Computed values

Y6Rh2Ag (Immm)
functional: r2SCAN
avg. Bader vol. (Y): 21.5 Å3
avg. Bader vol. (Rh): 31.6 Å3
avg. Bader vol. (Ag): 39.5 Å3

Ni<sub>3</sub>Al<sub>15</sub>Ge<sub>4</sub> (Im-3m)
functional: r2SCAN
avg. Bader vol. (Ni): 32.4 Å3
avg. Bader vol. (Al): 10.1 Å3
avg. Bader vol. (Ge): 29.8 Å3